Crystal  Space group  System  Functional  Result
Sr2Zn5Sn3  P4mm  neutral Sn-on-Zn antisite defect (SnZn) (next to 2 Sn and 2 Zn), 30 atoms per supercell  r2SCAN  near-Fermi-level density of states (DOS, window half-width ≈ 0.4 eV) 0.236 states/eV per atom
In3Ga5Se6S2  Pm  Al substituting for Ga (site 4 of 5), 1 in 10  r²SCAN+D3(BJ)-ATM  substitution energy E_sub -0.4 eV
ScAgGe  P-62m  -  r²SCAN+SOC  near-Fermi-level density of states (DOS, window half-width ≈ 0.4 eV) 0.205 states/eV per atom
Ca6Zn5Sn  Immm  -  SG4  heat of formation -0.3 eV per atom